DFT results

| compound | space group | system | method | nearest-neighbor Br-Nb distance (charge state +1) [Å] | Br off-site displacement, q = +1 [Å] |
|---|---|---|---|---|---|
| distorted-rutile NbO2 | I41/a | substitutional Br impurity at the O site, on the 16f site with 3 Nb neighbours at a mean 2.04 Å | r²SCAN | 2.48 | 0.08 |